| compound | space group | theory | result |
|---|---|---|---|
| tetragonal ordered CuGa0.5Al0.5Te2 | I-4 | HSE06 + spin-orbit coupling | S (undoped, τ ∝ 1/DOS, 900 K) -170 uV/K |
| monoclinic KB21H18 | C2 | DFT (r2SCAN) | ε_inf 2.98; lattice contribution to the static dielectric constant 1.70; refraction index 1.73; birefringence 0.144; sub-bandgap reflectance 0.071; electronic polarizability 35.8 Å³ per formula unit |